Computed values

When an ordered monolayer of the amine C10H6F17N (R-NH2 → RNH2*, R = 1H,1H,2H,2H-perfluorodecyl) on bare Mo(110) (3.58 molecules per nm², 1 per cell) is calculated with r2SCAN+rVV10 on rev-vdW-DF2 geometries (remark: not checked against measurements), the SAM formation energy per molecule vs the unfunctionalized surface and gas-phase precursor (negative if exothermic) is -2.02 eV and the Φ$_{bare}$ is 4.76 eV. We ran r2SCAN-D4//ωB97X-D3(BJ) on the gas-phase dissociation GaH2Et → GaH2 + C2H5 (remark: not checked against measurements) and found that its BDE at 0 K is 2.74 eV. We ran r2SCAN on the jump of one host Al atom into a neighboring Al vacancy in PtAl2 [Fm-3m] (2.95 Å jump with fractional vector 0, 0, 0.5) (remark: not checked against measurements) and found that its migration energy E$_{m}$ is 1.05 eV. When the recoil ejection of Cl from the surface of pristine Si(100) in the p(2×2) buckled-dimer reconstruction after an uptake of 6.8 Cl atoms nm⁻² (primary knock-on atom Cl in the topmost position, 1 Cl–Si bond to the slab, directed along the normal toward vacuum, 1.18 nm² cell, 0 K) is calculated with r2SCAN+rVV10 on r2SCAN geometries (remark: the same calculation in r2SCAN missed its lab check on differences between elements' cohesive energies), the frozen-geometry removal energy E$_{rem}$ of neutral Cl is 4.19 eV. When a Zn atom (neighbours O at 1.89, 1.90 and 1.97 Å; H at 1.84 Å; nearest metal Zn at 2.80 Å; 1.84 Å from the defect) at an O vacancy holding two H (charge +2; as one H on metal and a hydroxyl; the missing O was bonded to 1 In and 3 Zn; nearest metals Zn at 1.9 Å, In at 1.9 Å, Zn at 2.0 Å, Zn at 3.1 Å and Zn at 3.2 Å) in a-InGaZnO$_{4}$ at a low density of 4.75 g/cm³ is calculated with r2SCAN (remark: such values missed their lab check; a learned potential made the glass), the ⁶⁷Zn quadrupole coupling C_Q (eQV_zz/h) is 30.4 MHz and the EFG tensor asymmetry is 0.43. When Pt randomly substituted for Al in PtAl [P2$_{1}$3] (defect-to-lattice-site ratio 6.2:100, corresponding to 12% of the aluminum positions) is calculated with r2SCAN on PBEsol geometries, the approx. Al share of PDOS(E$_{F}$) is 9 % and the approx. Pt share of PDOS(E$_{F}$) is 91 %. When adsorbed Br$_{2}$ on hydroxylated anatase-TiO$_{2}$(001), 4.7 terminal OH/nm² (non-dissociative adsorption, θ = 0.78 nm⁻²) is calculated with RPBE-D3//r2SCAN+rVV10 (remark: not checked against measurements; the real surface's reconstruction is left out), the E$_{slab}$+ads − E$_{slab}$ − E$_{ads}$,free is -0.36 eV. We ran PBEsol on wurtzite GaN with Sb on 4.17% of the cation sites (stress-free, one quasi-random Ga46Sb2N48 cell, uniform polarization reversal through the layered hexagonal structure) (remark: not checked against measurements) and found that its end-point energy difference of the switching path (final minus initial) at fixed dopant arrangement is 0.0 meV per formula unit and its half the switched polarization along c is 128.5 μC/cm².